Q: What does r2SCAN meta-GGA give for orthorhombic SrCu3S4 (Cmmm, No. 65)?
A: The density of states N(E) averaged over approximately EF ± 0.4 eV is 0.301 states/eV per atom and the highest Γ-point phonon frequency of the simulation cell is 355.2 1/cm.

Q: What does DFT (PBEsol) give for hexagonal Co6ZnGaSn4 (P6/mmm, No. 191)?
A: The density of states N(E) averaged over approximately EF ± 0.4 eV is 1.056 states/eV per atom, the DOS spin polarization near EF is -48.28 % and the maximum site-projected spin moment is 0.751 μB.

Q: What does HSE06 hybrid DFT give for MnFe2Al3 (P4/mmm)?
A: The density of states N(E) averaged over approximately EF ± 0.4 eV is 0.259 states/eV per atom and the DOS spin polarization near EF is -12.45 %.

Q: What does HSEsol+SOC give for monoclinic Cu2Ge4Sb5As (Cm, No. 8)?
A: The density of states N(E) averaged over approximately EF ± 0.4 eV is 0.075 states/eV per atom.

Q: What does DFT-LDA give for orthorhombic W4AlGa (Cmmm, No. 65) (remark: doubtful: the average over energy may be far from the value at the Fermi level itself, and can even change the other way)?
A: The density of states N(E) averaged over approximately EF ± 0.4 eV is 0.651 states/eV per atom.

Q: What does optPBE-vdW give for trigonal CdAs2 (P-3m1, No. 164)?
A: The density of states N(E) averaged over approximately EF ± 0.4 eV is 0.326 states/eV per atom.

Q: What does DFT (PBEsol) give for tetragonal TaZr4TiN6 (P4mm, No. 99)?
A: The density of states N(E) averaged over approximately EF ± 0.4 eV is 0.360 states/eV per atom, the G_Hill is 160.1 GPa, the VRH-averaged elastic modulus E is 404.0 GPa, the second-order elastic constant C11 is 492.3 GPa, the second-order elastic constant C12 is 245.2 GPa and the second-order elastic constant C13 is 116.0 GPa.

Task: estimate the r2SCAN+rVV10 result for orthorhombic Mg3Y6Cu2Ni (Cmmm, No. 65).
Answer: density of states N(E) averaged over approximately EF ± 0.4 eV 0.701 states/eV per atom

Task: estimate the HSE06+D3(BJ) result for monoclinic W2ReS5Te (Cm, No. 8).
Answer: density of states N(E) averaged over approximately EF ± 0.4 eV 0.242 states/eV per atom

Q: What does PBEsol+SOC give for Au2Cu (C2/m)?
A: The density of states N(E) averaged over approximately EF ± 0.4 eV is 0.314 states/eV per atom.

Task: estimate the HISS result for monoclinic La6N4TeS (C2/m, No. 12).
Answer: density of states N(E) averaged over approximately EF ± 0.4 eV 0.193 states/eV per atom

Task: estimate the DFT (PBEsol) result for tetragonal SbSO (I4/mmm, No. 139).
Answer: density of states N(E) averaged over approximately EF ± 0.4 eV 0.116 states/eV per atom and highest Γ-point phonon frequency of the simulation cell 508.5 1/cm